r²SCAN+rVV10 gives Ho4Sb3 (I-43d) a Ho-5d N(EF) per eV per Ho atom of 1.32, a Sb-5s N(EF) per eV per Sb atom of 0.009 and a Sb-5p N(EF) per eV per Sb atom of 0.14.

DFT-r2SCAN predicts that V4C3 (Cmmm) has a reflectance at a wavelength of 450 nm of 50 %, a reflectance at a wavelength of 550 nm of 56 %, a reflectance at a wavelength of 633 nm of 55 % and a reflectance at a wavelength of 650 nm of 55 %.

DFT-r2SCAN predicts that RbLiTiO3 (Cmcm) has a size of the Li NMR quadrupolar coupling CQ of 0.051 MHz, a highest pure quadrupole resonance frequency of lithium of 0.028 MHz, an electric field gradient Vzz at Ti of 2.00 ×10²¹ V/m², a Ti-site field-gradient asymmetry parameter of 0.62, a size of the Ti NMR quadrupolar coupling CQ of 11.9 MHz and a highest pure quadrupole resonance frequency of titanium of 2.45 MHz.

DFT-r2SCAN gives Zr10Bi7 (P-31m) a compression modulus of 103 GPa.

r²SCAN+rVV10 gives CsKGa2Br8 (R-3) a DOS effective mass md* of the conduction band of 0.54 m_e, a conduction band effective density of states Nc at 300 K of 9.9e+18 per cm³, an energy distance from the lowest conduction band to the next of 0.45 eV, a hole effective mass mp* of 8.1 m_e, an effective hole mass for density of states calculations of 8.9 m_e and an effective density of states at the valence band edge at 300 K of 6.7e+20 per cm³.

DFT-r2SCAN predicts that Sr4InGa2 (R-3m) has a plasma frequency ωp of 1.81 eV, an rms electron group velocity at EF of 3.11 ×10⁵ m/s, a product of resistivity and mean free path of 53.0 ×10⁻¹⁶ Ω m², a ħω_p,min of 1.80 eV, a maximum plasma energy ħω_p of 1.82 eV and a ρ × λ (best axis) of 52.6 ×10⁻¹⁶ Ω m².

r²SCAN+rVV10 predicts that Ba2ThS4 (Pbam) has a size of the Th NMR quadrupolar coupling CQ of 2037 MHz and a highest pure quadrupole resonance frequency of thorium of 570 MHz.

DFT-r2SCAN predicts that Ti13Fe2 (P-1) has a ΔHf of 0.05 eV atom⁻¹.

DFT-r2SCAN gives Ba8Bi6O21 (P-1) a ⟨q_Bader⟩(Ba) of 1.59 e, a ⟨q_Bader⟩(Bi) of 2.32 e and a ⟨q_Bader⟩(O) of -1.27 e.

DFT-r2SCAN gives Ti2WZn (Fm-3m) a D(EF) with spin-orbit interaction of 0.93 per eV per atom and an E_coh with spin-orbit coupling of 4.66 eV atom⁻¹.

DFT-r2SCAN gives RuRh2Al3 (P4/mmm) a ΔHf of -1.05 eV atom⁻¹.

r²SCAN+rVV10 gives C12H12FeO6 (P21/c) an elastic stiffness constant C44 of 15.8 GPa, an elastic stiffness constant C55 of 25.7 GPa, an elastic stiffness constant C66 of 21.7 GPa, an elastic stiffness constant C15 of -51.5 GPa, an elastic stiffness constant C25 of -14.0 GPa and an elastic stiffness constant C35 of -12.6 GPa.